Ni2CoSbO6 (space group P1, No. 1), 121Sb Mössbauer parameters by r²SCAN => δ(Sb) relative to InSb 7.07 mm/s, eQV_zz(Sb) -2.54 mm/s, main component Vzz of the EFG tensor at Sb 5.79 ×10²¹ V/m², EFG asymmetry parameter η at the Sb site 0.24
MgMnSbO6 (space group P-31c, No. 163), 121Sb Mössbauer parameters by r²SCAN => δ(Sb) relative to InSb 7.81 mm/s, eQV_zz(Sb) -2.72 mm/s, main component Vzz of the EFG tensor at Sb 6.19 ×10²¹ V/m², EFG asymmetry parameter η at the Sb site 0.00
La2Pd4Ga3Sb (space group P-4m2, No. 115), 121Sb Mössbauer parameters by r²SCAN => δ(Sb) relative to InSb 1.10 mm/s, eQV_zz(Sb) 6.72 mm/s, main component Vzz of the EFG tensor at Sb -15.3 ×10²¹ V/m², EFG asymmetry parameter η at the Sb site 0.00
Zr2Ru5Si2Sb (space group P4/mbm, No. 127), 121Sb Mössbauer parameters by r²SCAN => δ(Sb) relative to InSb 2.75 mm/s, eQV_zz(Sb) -3.56 mm/s, main component Vzz of the EFG tensor at Sb 8.12 ×10²¹ V/m², EFG asymmetry parameter η at the Sb site 0.00
CoZnSb (space group Pnma, No. 62), 121Sb Mössbauer parameters by r²SCAN => δ(Sb) relative to InSb 1.38 mm/s, eQV_zz(Sb) 3.39 mm/s, main component Vzz of the EFG tensor at Sb -7.74 ×10²¹ V/m², EFG asymmetry parameter η at the Sb site 0.67
Ag5SbS4 (space group Immm, No. 71), 121Sb Mössbauer parameters by r²SCAN => δ(Sb) relative to InSb -8.26 mm/s, eQV_zz(Sb) 0.53 mm/s, main component Vzz of the EFG tensor at Sb -1.21 ×10²¹ V/m², EFG asymmetry parameter η at the Sb site 0.12
K2BaSbF (space group P4/mmm, No. 123), 121Sb Mössbauer parameters by r2SCAN+rVV10 => δ(Sb) relative to InSb 1.32 mm/s, eQV_zz(Sb) -1.76 mm/s, main component Vzz of the EFG tensor at Sb 4.02 ×10²¹ V/m², EFG asymmetry parameter η at the Sb site 0.00
Ni9Pt2Sb (space group P4/mmm), 121Sb Mössbauer spectrum by r²SCAN => δ(Sb) relative to InSb 3.22 mm/s, eQV_zz(Sb) 0.05 mm/s
Sr2YSbO6 (space group R-3, No. 148), 121Sb Mössbauer parameters by r²SCAN => δ(Sb) relative to InSb 8.49 mm/s, eQV_zz(Sb) -0.16 mm/s, main component Vzz of the EFG tensor at Sb 0.36 ×10²¹ V/m², EFG asymmetry parameter η at the Sb site 0.00
NaGd3Ti2Sb2O14 (space group C2/m, No. 12), 121Sb Mössbauer parameters by r²SCAN => δ(Sb) relative to InSb 8.34 mm/s, eQV_zz(Sb) 3.16 mm/s, main component Vzz of the EFG tensor at Sb -7.22 ×10²¹ V/m², EFG asymmetry parameter η at the Sb site 0.81
Ba2SrSbO6 (space group Fm-3m, No. 225), 121Sb Mössbauer parameters by r²SCAN => δ(Sb) relative to InSb 8.47 mm/s, eQV_zz(Sb) 0.00 mm/s
Cs4SbBr (space group C2/c, No. 15), 121Sb Mössbauer parameters by r2SCAN+rVV10 => δ(Sb) relative to InSb 0.53 mm/s, eQV_zz(Sb) -5.29 mm/s, main component Vzz of the EFG tensor at Sb 12.1 ×10²¹ V/m², EFG asymmetry parameter η at the Sb site 0.27
Ag2SbSe2S (space group Cmc21, No. 36), 121Sb Mössbauer parameters by r2SCAN+rVV10 => δ(Sb) relative to InSb -4.23 mm/s, eQV_zz(Sb) 7.60 mm/s, main component Vzz of the EFG tensor at Sb -17.3 ×10²¹ V/m², EFG asymmetry parameter η at the Sb site 0.15
SbO(PO4) (space group C2/c), 121Sb Mössbauer spectrum by r²SCAN => δ(Sb) relative to InSb 9.22 mm/s, eQV_zz(Sb) 8.49 mm/s, main component Vzz of the EFG tensor at Sb -19.4 ×10²¹ V/m², EFG asymmetry parameter η at the Sb site 0.43
Tb4Rh7Sb6 (space group Im-3m, No. 229), 121Sb Mössbauer parameters by r²SCAN => δ(Sb) relative to InSb 1.58 mm/s, eQV_zz(Sb) -4.32 mm/s, main component Vzz of the EFG tensor at Sb 9.86 ×10²¹ V/m², EFG asymmetry parameter η at the Sb site 0.00
Sr6Bi3Sb (space group P21/c, No. 14), 121Sb Mössbauer parameters by r2SCAN+rVV10 => δ(Sb) relative to InSb 1.33 mm/s, eQV_zz(Sb) -3.39 mm/s, main component Vzz of the EFG tensor at Sb 7.72 ×10²¹ V/m², EFG asymmetry parameter η at the Sb site 0.79
Ti3SbN (space group Cmcm), 121Sb Mössbauer spectrum by r²SCAN => δ(Sb) relative to InSb 1.99 mm/s, eQV_zz(Sb) -4.19 mm/s, main component Vzz of the EFG tensor at Sb 9.56 ×10²¹ V/m², EFG asymmetry parameter η at the Sb site 0.77
La3Sb2Te (space group P-3m1, No. 164), 121Sb Mössbauer parameters by r2SCAN+rVV10 => δ(Sb) relative to InSb 1.14 mm/s, eQV_zz(Sb) -0.63 mm/s, main component Vzz of the EFG tensor at Sb 1.43 ×10²¹ V/m², EFG asymmetry parameter η at the Sb site 0.00
Nb2VSb (space group P42/mmc, No. 131), 121Sb Mössbauer parameters by r²SCAN => δ(Sb) relative to InSb 3.31 mm/s, eQV_zz(Sb) -2.67 mm/s, main component Vzz of the EFG tensor at Sb 6.08 ×10²¹ V/m², EFG asymmetry parameter η at the Sb site 0.15
Zr6RuSb2 (space group P-62m, No. 189), 121Sb Mössbauer parameters by r²SCAN => δ(Sb) relative to InSb 2.11 mm/s, eQV_zz(Sb) -0.15 mm/s, main component Vzz of the EFG tensor at Sb 0.35 ×10²¹ V/m², EFG asymmetry parameter η at the Sb site 0.00
Ni3Sb(PO4)4 (space group Pm, No. 6), 121Sb Mössbauer parameters by r²SCAN => δ(Sb) relative to InSb 8.12 mm/s, eQV_zz(Sb) -4.37 mm/s, main component Vzz of the EFG tensor at Sb 9.97 ×10²¹ V/m², EFG asymmetry parameter η at the Sb site 0.66
Sb2C4O5F12 (space group C2/c), 121Sb Mössbauer spectrum by r2SCAN+rVV10 => δ(Sb) relative to InSb 9.02 mm/s, eQV_zz(Sb) 5.35 mm/s, main component Vzz of the EFG tensor at Sb -12.2 ×10²¹ V/m², EFG asymmetry parameter η at the Sb site 0.34
Ba6BiSb2Br3 (space group C2/m), 121Sb Mössbauer spectrum by r2SCAN+rVV10 => δ(Sb) relative to InSb 1.16 mm/s, eQV_zz(Sb) -2.51 mm/s, main component Vzz of the EFG tensor at Sb 5.73 ×10²¹ V/m², EFG asymmetry parameter η at the Sb site 0.02
BaMn2Sb2 (space group I4/mmm, No. 139), 121Sb Mössbauer parameters by r2SCAN+rVV10 => δ(Sb) relative to InSb 1.20 mm/s, eQV_zz(Sb) -0.07 mm/s, main component Vzz of the EFG tensor at Sb 0.148 ×10²¹ V/m², EFG asymmetry parameter η at the Sb site 0.00
Ag6ZnSb (space group P4/mmm, No. 123), 121Sb Mössbauer parameters by r²SCAN => δ(Sb) relative to InSb -1.34 mm/s, eQV_zz(Sb) 3.92 mm/s, main component Vzz of the EFG tensor at Sb -8.95 ×10²¹ V/m², EFG asymmetry parameter η at the Sb site 0.00
Co5SbO8 (space group C2/c, No. 15), 121Sb Mössbauer parameters by r²SCAN => δ(Sb) relative to InSb 6.89 mm/s, eQV_zz(Sb) 0.69 mm/s, main component Vzz of the EFG tensor at Sb -1.57 ×10²¹ V/m², EFG asymmetry parameter η at the Sb site 0.53
Sn4SbSe3 (space group I4/mmm, No. 139), 121Sb Mössbauer parameters by r2SCAN+rVV10 => δ(Sb) relative to InSb -0.85 mm/s, eQV_zz(Sb) 5.79 mm/s, main component Vzz of the EFG tensor at Sb -13.2 ×10²¹ V/m², EFG asymmetry parameter η at the Sb site 0.00
PdBiSb (space group F-43m), 121Sb Mössbauer spectrum by r2SCAN+rVV10 => δ(Sb) relative to InSb -2.33 mm/s, eQV_zz(Sb) 0.00 mm/s
La6BiSb2Se3 (space group C2/m, No. 12), 121Sb Mössbauer parameters by r2SCAN+rVV10 => δ(Sb) relative to InSb 1.20 mm/s, eQV_zz(Sb) -0.77 mm/s, main component Vzz of the EFG tensor at Sb 1.76 ×10²¹ V/m², EFG asymmetry parameter η at the Sb site 0.10
Ca4SbTe2I (space group I4/mmm, No. 139), 121Sb Mössbauer parameters by r2SCAN+rVV10 => δ(Sb) relative to InSb 1.64 mm/s, eQV_zz(Sb) 3.28 mm/s, main component Vzz of the EFG tensor at Sb -7.49 ×10²¹ V/m², EFG asymmetry parameter η at the Sb site 0.00
Ca5Ag2Sb (space group I4/mcm, No. 140), 121Sb Mössbauer parameters by r²SCAN => δ(Sb) relative to InSb 1.06 mm/s, eQV_zz(Sb) -0.77 mm/s, main component Vzz of the EFG tensor at Sb 1.75 ×10²¹ V/m², EFG asymmetry parameter η at the Sb site 0.00
CrGa2Sb2 (space group Ibam, No. 72), 121Sb Mössbauer parameters by r²SCAN => δ(Sb) relative to InSb -0.06 mm/s, eQV_zz(Sb) -3.90 mm/s, main component Vzz of the EFG tensor at Sb 8.91 ×10²¹ V/m², EFG asymmetry parameter η at the Sb site 0.06